DFT results

We ran HSE on monoclinic NbO4Zr (space group C2/m) and found that its computed direct band gap is 1.35 eV.

When the (110) surface of TiTc (space group Pm-3m) is calculated with r²SCAN, the workfunction is 4.55 eV.

When rhombohedral Al6Ca10Ge9 (space group R-3m) is calculated with r²SCAN, the E_form is -0.64 eV per atom.

We ran r2SCANh on tetragonal CuInMg2Se4 (space group I-4) and found that its computed VBM–CBM gap is 1.85 eV.

We ran r2SCAN+rVV10 on HgBeSe2 (space group I-42d) and found that its total magnetic moment per atom is 0.00 μB/atom.

We ran r2SCAN+rVV10 on hexagonal Mn2OSb2Sr2 (space group P63/mmc) and found that its shear modulus G is 29 GPa and its tensile modulus is 74 GPa.

We ran r²SCAN on monoclinic sodium zinc orthosilicate (space group Pc) and found that its maximum electromechanical coupling coefficient k_t² is 9.1 %, its piezoelectric charge coefficient d_33 along the direction of its maximum is 12.3 pC/N, its maximum longitudinal piezoelectric constant e_33 is 0.86 C m⁻², its maximum e31,f is 0.99 C m⁻², its maximum longitudinal piezoelectric voltage coefficient is 170.4 mV m/N and its largest ratio of the squared effective piezoelectric coefficient e31,f to the absolute permittivity is 15.9 GPa.

We ran r²SCAN on hexagonal CCdNb2 (space group P63/mmc) and found that its shear modulus G is 89 GPa and its tensile modulus is 225 GPa.

When monoclinic Ga2Se5 (space group C2/c) is calculated with r²SCAN, the total magnetic moment per atom is 0.00 μB/atom.

We ran r²SCAN on Ho3Ni6In2 (space group Im-3m) and found that its density ρ is 9.62 g/cm^3, its energy relative to competing phases is 70 meV/atom and its DOS(E_F) is 0.63 per eV per atom.

When Mg2Te3O8 (space group C2/c) is calculated with strained cells' levels (r2SCAN, without spin-orbit coupling), the conduction-band deformation potential is 2.5 eV.

When monoclinic Sb3Se4 (space group C2/m) is calculated with r2SCAN+rVV10, the shear modulus G is 13 GPa and the tensile modulus is 33 GPa.